DFT results

* trigonal MgSiN2 (magnesium silicon nitride) in No. 156: DFT (PBEsol) mean electron mass 0.28 electron masses
* trigonal ordered HgS0.5Se0.5 in No. 156: DFT (PBEsol) (remark: doubtful: it includes the strain energy of another functional's geometry) energy of formation -0.20 eV per atom